Simulation summary

Task: estimate the DD-r²SCAN result for W on Hf's site in monoclinic HfO2 in P21/c (net spin 2 μB at charge -2 and 1 μB at charge -3, in a metastable form at charge -2) (remark: one charge is never the lowest (negative U); the same atoms are lower as another defect; such values missed their lab check).
Answer: Franck-Condon photoionization energy for electron release from charge -3 2.14 eV